First-principles data

## ZrSe2 under SnSSe (S-Sn-Se from the bottom), AbC BaC-stacked bilayer, stacking sequence read from the bottom up, capital letters denote anions, lattice-matched by strain
HSE06-D3(BJ) on r2SCAN+rVV10 geometries results
remark: not checked against measurements; sensitive to the layer spacing, which this method didn't relax
stacking energy with respect to AbC AcB: 14.64 meV per unit cell